Q: What does r2SCAN meta-GGA give for Zr-site Y complexed with O-site F in zircon (ZrSiO₄) (remark: the host may rearrange around F_O–Y_Zr(-2); the host may rearrange around F_O(-1))?
A: The binding energy Eb (F(O)⁻ + Y(Zr)⁻ ⇌ (F(O)–Y(Zr))²⁻, positive = bound) is -0.12 eV.